Q: What does an optimally tuned hybrid (PBE-based) give for orthorhombic rubidium antimonide RbSb [P2$_{1}$2$_{1}$2$_{1}$, #19]?
A: The tuned share of exact exchange at short range is 27.5 % and the spread of the Wannier function that it's tuned on is 7.86 Å².

Q: What does an optimally tuned hybrid (PBE-based) give for monoclinic ClInO$_{3}$Te [P2$_{1}$/c, #14]?
A: The tuned share of exact exchange at short range is 22.8 % and the spread of the Wannier function that it's tuned on is 1.01 Å².

Q: What does an optimally tuned hybrid (PBE-based) give for vacancy-ordered double perovskite Cl$_{6}$K$_{2}$Pd [Fm$\bar{3}$m, #225]?
A: The tuned share of exact exchange at short range is 36.3 % and the spread of the Wannier function that it's tuned on is 2.68 Å².

Q: What does an optimally tuned hybrid (PBE-based) give for monoclinic calcium zirconium oxide Ca$_{2}$Zr$_{3}$O$_{8}$ [Pm, #6]?
A: The tuned share of exact exchange at short range is 25.6 % and the spread of the Wannier function that it's tuned on is 1.11 Å².

Q: What does an optimally tuned hybrid (PBE-based) give for olivine-type LiLuO$_{4}$Si?
A: The tuned share of exact exchange at short range is 35.1 % and the spread of the Wannier function that it's tuned on is 0.92 Å².

Q: What does an optimally tuned hybrid (PBE-based) give for BiCuTeBr2 [R3m]?
A: The tuned share of exact exchange at short range is 30.5 % and the spread of the Wannier function that it's tuned on is 0.53 Å².

Q: What does an optimally tuned hybrid (PBE-based) give for rutile GeO2 [P42/mnm]?
A: The tuned share of exact exchange at short range is 26.8 % and the spread of the Wannier function that it's tuned on is 0.77 Å².

Task: estimate the an optimally tuned hybrid (PBE-based) result for tetragonal BiOI [P4/nmm].
Answer: tuned share of exact exchange at short range 34.7 % and spread of the Wannier function that it's tuned on 3.27 Å²

Task: estimate the an optimally tuned hybrid (PBE-based) result for KAs3O4Cl2 [P1].
Answer: tuned share of exact exchange at short range 42.7 % and spread of the Wannier function that it's tuned on 1.48 Å²

Q: What does an optimally tuned hybrid (PBE-based) give for Ba11Ta4V4O31 [R-3m]?
A: The tuned share of exact exchange at short range is 23.9 % and the spread of the Wannier function that it's tuned on is 1.18 Å².

Task: estimate the an optimally tuned hybrid (PBE-based) result for TlTeF5 [P1].
Answer: tuned share of exact exchange at short range 64.0 % and spread of the Wannier function that it's tuned on 1.84 Å²

Task: estimate the an optimally tuned hybrid (PBE-based) result for tetragonal Hg$_{2}$O$_{4}$Si [P4$_{2}$/n, #86].
Answer: tuned share of exact exchange at short range 30.0 % and spread of the Wannier function that it's tuned on 0.95 Å²

Task: estimate the an optimally tuned hybrid (PBE-based) result for monoclinic sodium copper indium iodide NaCu$_{2}$InI$_{6}$ [C2, #5].
Answer: tuned share of exact exchange at short range 41.3 % and spread of the Wannier function that it's tuned on 2.31 Å²

Task: estimate the an optimally tuned hybrid (PBE-based) result for orthorhombic BrLuS [Pmmn, #59].
Answer: tuned share of exact exchange at short range 29.9 % and spread of the Wannier function that it's tuned on 2.18 Å²

Task: estimate the an optimally tuned hybrid (PBE-based) result for rhombohedral potassium copper phosphide K$_{3}$Cu$_{3}$P$_{2}$ [R$\bar{3}$m, #166].
Answer: tuned share of exact exchange at short range 23.3 % and spread of the Wannier function that it's tuned on 3.30 Å²

Task: estimate the an optimally tuned hybrid (PBE-based) result for anti-Ruddlesden-Popper Ca4Sb2O [I4/mmm].
Answer: tuned share of exact exchange at short range 33.6 % and spread of the Wannier function that it's tuned on 3.68 Å²

Task: estimate the an optimally tuned hybrid (PBE-based) result for tetragonal BiBrO.
Answer: tuned share of exact exchange at short range 36.4 % and spread of the Wannier function that it's tuned on 2.33 Å²

Q: What does an optimally tuned hybrid (PBE-based) give for orthorhombic AsFO$_{3}$Si [Pnma, #62]?
A: The tuned share of exact exchange at short range is 33.1 % and the spread of the Wannier function that it's tuned on is 0.84 Å².

Q: What does an optimally tuned hybrid (PBE-based) give for orthorhombic CdO$_{4}$S [Cmcm, #63]?
A: The tuned share of exact exchange at short range is 34.7 % and the spread of the Wannier function that it's tuned on is 0.82 Å².

Task: estimate the an optimally tuned hybrid (PBE-based) result for YAgSe2 [I41/amd].
Answer: tuned share of exact exchange at short range 31.7 % and spread of the Wannier function that it's tuned on 2.69 Å²

Task: estimate the an optimally tuned hybrid (PBE-based) result for wulfenite (MoO$_{4}$Pb) [I4$_{1}$/a, #88].
Answer: tuned share of exact exchange at short range 20.5 % and spread of the Wannier function that it's tuned on 1.18 Å²

Task: estimate the an optimally tuned hybrid (PBE-based) result for monoclinic La$_{2}$OS$_{2}$ [P2$_{1}$/c, #14].
Answer: tuned share of exact exchange at short range 29.8 % and spread of the Wannier function that it's tuned on 2.50 Å²

Task: estimate the an optimally tuned hybrid (PBE-based) result for triclinic Ag$_{6}$Al$_{2}$Ge$_{2}$O$_{9}$ [P1, #1].
Answer: tuned share of exact exchange at short range 27.8 % and spread of the Wannier function that it's tuned on 3.90 Å²